Computed values

Calculations on L12 Zr3Al with r²SCAN yield a vibrational free energy (50 K) of 31 meV/atom, a vibrational free energy (100 K) of 28 meV/atom, a vibrational free energy (200 K) of 10 meV/atom, a vibrational free energy (298 K) of -18 meV/atom, a vibrational free energy (600 K) of -149 meV/atom and a vibrational free energy (1000 K) of -382 meV/atom.